| formula | space group | system | functional | remark | formation energy [eV] |
|---|---|---|---|---|---|
| TaNb7N5 | Amm2 | neutral Nb vacancy defect (Vac_{Nb}) (site 3 of 4), 26-atom cell, chemical potentials of the pure elements | r²SCAN+SOC | doubtful: it includes the strain energy of another functional's geometry | 1.90 |